Simulation summary

Compound & Symmetry & Method & Computed minimum direct energy gap [eV] & measured \\
\hline
rhombohedral Bi$_{2}$Te$_{3}$ & #166 & HSE06 & 0.75 & smallest direct gap 0.18 eV \\
monoclinic AlIBr$_{4}$ & #15 & HSE06 & 2.48 & - \\